Computed values

formula	case	theory	remark	⁶⁷Zn NQCC (C_Q) [MHz]
low-density a-InGaZnO4 model with ρ = 5.53 g·cm⁻³	Zn atom (bonded to 4 O and 1 H; to 4 O without the defect; 2.18 Å from the defect) at interstitial H (charge -1; as H on metal; nearest metals In at 1.9 Å, In at 2.0 Å, Zn at 2.2 Å, Ga at 3.2 Å and Zn at 3.3 Å)	HSE06 on r2SCAN geometries	such values missed their lab check; a learned potential made the glass; usually not the lowest form at this charge	-17.4